DFT (PBEsol) gives tetragonal ZrHfSi (P4/nmm, No. 129) an elastic constant C33 of 308.2 GPa, an elastic constant C44 of 76.82 GPa and a Hill-averaged Poisson ratio of 0.282.

DFT (PBEsol) predicts that tetragonal SnSi6C7 (I-4m2, No. 119) has an elastic constant C33 of 353.1 GPa, an elastic constant C44 of 203.5 GPa, a Hill-averaged Poisson ratio of 0.189, an estimated Vickers hardness (empirical correlation) of 24.54 GPa, a polycrystalline P-wave velocity of 10.31 km s⁻¹ and a vt (polycrystal) of 6.381 km s⁻¹.

DFT (PBEsol) gives hexagonal Cd2BeSTe2 (P63mc, No. 186) an elastic constant C33 of 111.4 GPa, an elastic constant C44 of 13.35 GPa, a Hill-averaged Poisson ratio of 0.341, a polycrystalline P-wave velocity of 3.733 km s⁻¹, a vt (polycrystal) of 1.833 km s⁻¹ and a θD^el of 204.7 K.

r2SCAN meta-GGA predicts that hexagonal BaO (P63/mmc, No. 194) has an elastic constant C33 of 111.8 GPa, an elastic constant C44 of 27.12 GPa and a Hill-averaged Poisson ratio of 0.391. Experiment gives BaO (rock salt, Fm-3m) a Poisson's ratio of 0.282 (280 K, adiabatic, Hill average of single-crystal constants, ultrasonic pulse).

DFT (PBEsol) gives tetragonal WHf4 (I4/m, No. 87) an elastic constant C33 of 222.4 GPa, an elastic constant C44 of 61.09 GPa, a Hill-averaged Poisson ratio of 0.311, a polycrystalline P-wave velocity of 3.570 km s⁻¹, a vt (polycrystal) of 1.868 km s⁻¹ and a θD^el of 228.5 K.

DFT (PBEsol) predicts that trigonal Rh9TiHf2 (P-3m1, No. 164) has an elastic constant C33 of 483.5 GPa, an elastic constant C44 of 115.9 GPa, a Hill-averaged Poisson ratio of 0.276, a polycrystalline P-wave velocity of 5.781 km s⁻¹, a vt (polycrystal) of 3.217 km s⁻¹ and a θD^el of 438.1 K.

DFT (PBEsol) gives tetragonal TaZr2C2N (I4/mmm, No. 139) an elastic constant C33 of 622.7 GPa, an elastic constant C44 of 169.8 GPa, an unscreened plasma energy averaged over polarisation directions of 6.204 eV, a free-carrier plasma energy in the ab plane of 6.338 eV, a c-axis Drude plasma frequency of 5.927 eV and a direction-averaged ρλ of 10.46 10⁻¹⁶ Ω m².

DFT (PBEsol) gives Ta4Nb (R-3m) an elastic constant C33 of 292.9 GPa, an elastic constant C44 of 65.18 GPa, a Hill-averaged Poisson ratio of 0.355, a polycrystalline P-wave velocity of 4.342 km s⁻¹, a vt (polycrystal) of 2.059 km s⁻¹ and a θD^el of 265.0 K.

PBEsol+D3 gives tetragonal BiSr4Te2Br (I4/mmm, No. 139) an elastic constant C33 of 75.38 GPa, an elastic constant C44 of 12.01 GPa, a Hill-averaged Poisson ratio of 0.253, a polycrystalline P-wave velocity of 3.383 km s⁻¹, a vt (polycrystal) of 1.946 km s⁻¹ and a θD^el of 196.3 K.

DFT (PBEsol) predicts that tetragonal Cu2TiCaGe (I-4m2, No. 119) has an elastic constant C33 of 133.2 GPa, an elastic constant C44 of 46.62 GPa, an unscreened plasma energy averaged over polarisation directions of 2.552 eV, a free-carrier plasma energy in the ab plane of 2.996 eV, a c-axis Drude plasma frequency of 1.258 eV and a direction-averaged ρλ of 24.51 10⁻¹⁶ Ω m².

DFT (PBEsol) predicts that tetragonal BiAu3S4 (I-42m, No. 121) has an elastic constant C33 of 82.04 GPa, an elastic constant C44 of 13.91 GPa, a Hill-averaged Poisson ratio of 0.443, a polycrystalline P-wave velocity of 3.312 km s⁻¹, a vt (polycrystal) of 1.058 km s⁻¹ and a θD^el of 124.9 K.

DFT (PBEsol) predicts that tetragonal Al4CuIr3 (P4/mmm, No. 123) has an elastic constant C33 of 282.5 GPa, an elastic constant C44 of 128.8 GPa, a Hill-averaged Poisson ratio of 0.280, a polycrystalline P-wave velocity of 5.508 km s⁻¹, a vt (polycrystal) of 3.044 km s⁻¹ and a θD^el of 426.8 K.

DFT (PBEsol) predicts that trigonal Zn2CdCu3S6 (P3m1, No. 156) has an elastic constant C33 of 155.3 GPa, an elastic constant C44 of 16.99 GPa, a Hill-averaged Poisson ratio of 0.378, a polycrystalline P-wave velocity of 4.879 km s⁻¹, a vt (polycrystal) of 2.163 km s⁻¹ and a θD^el of 273.4 K.

DFT (PBEsol) gives Ti6GaC (R-3) an elastic constant C33 of 242.4 GPa, an elastic constant C44 of 54.99 GPa, a Hill-averaged Poisson ratio of 0.306, a polycrystalline P-wave velocity of 6.332 km s⁻¹, a vt (polycrystal) of 3.347 km s⁻¹ and a θD^el of 450.6 K.

DFT (PBEsol) predicts that TaNb3VN5 (P3m1) has an elastic constant C33 of 829.2 GPa, an elastic constant C44 of 235.7 GPa, a Hill-averaged Poisson ratio of 0.222, a polycrystalline P-wave velocity of 8.320 km s⁻¹, a vt (polycrystal) of 4.973 km s⁻¹ and a θD^el of 754.7 K.

DFT (PBEsol) gives tetragonal GaZn3Ba (I4mm, No. 107) an elastic constant C33 of 71.04 GPa, an elastic constant C44 of 32.70 GPa, a Hill-averaged Poisson ratio of 0.299, a polycrystalline P-wave velocity of 3.689 km s⁻¹, a vt (polycrystal) of 1.974 km s⁻¹ and a θD^el of 237.4 K.

DFT (PBEsol) gives rhombohedral Sn4NiCo2 (R-3m, No. 166) an elastic constant C33 of 178.7 GPa, an elastic constant C44 of 82.96 GPa, a Hill-averaged Poisson ratio of 0.305, a polycrystalline P-wave velocity of 4.712 km s⁻¹, a vt (polycrystal) of 2.497 km s⁻¹ and a θD^el of 318.9 K.

DFT (PBEsol) predicts that tetragonal Rh2LaB2O (I4/mmm, No. 139) has an elastic constant C33 of 318.3 GPa, an elastic constant C44 of 91.98 GPa, a Hill-averaged Poisson ratio of 0.297, a polycrystalline P-wave velocity of 6.281 km s⁻¹, a vt (polycrystal) of 3.373 km s⁻¹ and a θD^el of 484.4 K.

DFT (PBEsol) predicts that tetragonal SnCu4Te4 (I-42m, No. 121) has an elastic constant C33 of 92.01 GPa, an elastic constant C44 of 18.05 GPa, a Hill-averaged Poisson ratio of 0.369, a polycrystalline P-wave velocity of 3.369 km s⁻¹, a vt (polycrystal) of 1.536 km s⁻¹ and a θD^el of 179.0 K.

DFT (PBEsol) gives IrRuCu2Al4 (P3m1) an elastic constant C33 of 273.9 GPa, an elastic constant C44 of 47.41 GPa, a Hill-averaged Poisson ratio of 0.361, a polycrystalline P-wave velocity of 5.385 km s⁻¹, a vt (polycrystal) of 2.514 km s⁻¹ and a θD^el of 346.9 K.

DFT (PBEsol) gives RbBC (P63/mmc) an elastic constant C33 of 244.7 GPa, an elastic constant C44 of 48.83 GPa, a Hill-averaged Poisson ratio of 0.187, a polycrystalline P-wave velocity of 7.228 km s⁻¹, a vt (polycrystal) of 4.485 km s⁻¹ and a θD^el of 634.8 K.

DFT (PBEsol) gives tetragonal Ti2YGe2 (I4/mmm, No. 139) an elastic constant C33 of 221.3 GPa, an elastic constant C44 of 68.18 GPa, an unscreened plasma energy averaged over polarisation directions of 3.864 eV, a free-carrier plasma energy in the ab plane of 3.557 eV, a direction-averaged ρλ of 11.87 10⁻¹⁶ Ω m² and an in-plane ρ0 × λ (⊥ c) of 12.37 10⁻¹⁶ Ω m².

PBE0 predicts that Rb2ZnSnTe4 (I-42m) has an elastic constant C33 of 50.49 GPa, an elastic constant C44 of 7.72 GPa, a Hill-averaged Poisson ratio of 0.253, a polycrystalline P-wave velocity of 2.429 km s⁻¹, a vt (polycrystal) of 1.396 km s⁻¹ and a θD^el of 139.5 K.

DFT (PBEsol) predicts that hexagonal Ag4AuZr (P6/mmm, No. 191) has an elastic constant C33 of 280.4 GPa, an elastic constant C44 of 13.29 GPa, a Hill-averaged Poisson ratio of 0.385, a polycrystalline P-wave velocity of 3.910 km s⁻¹, a vt (polycrystal) of 1.693 km s⁻¹ and a θD^el of 218.9 K.